K8TiPbO8 in P1 by AM05 => K₄PbO₄–K₄TiO₄ mixing energy (P-1 endmembers as reference) 5.055 meV/atom